With LAK on r2SCAN geometries, we obtain for a Zn atom (bonded to 4 O; to 5 O without the defect; 3.52 Å from the defect) at an O vacancy holding one H (charge +1; as H on metal; the missing O was bonded to 1 Ga and 3 Zn; nearest metals Zn at 1.6 Å, Ga at 2.3 Å, Zn at 2.5 Å, Ga at 3.0 Å and Zn at 3.2 Å) in a-InGaZnO (In:Ga:Zn = 1:3:6) (remark: such values missed their lab check; a learned potential made the glass) a quadrupole coupling C_Q of ⁶⁷Zn of 15.6 MHz.